Calculated properties

* KSnAs (space group P63mc): DFT-r2SCAN shear modulus 19 GPa, Young's modulus 46 GPa
* orthorhombic YGe2 (space group Cmmm): DFT-PBEsol shear modulus 32 GPa, Young's modulus 86 GPa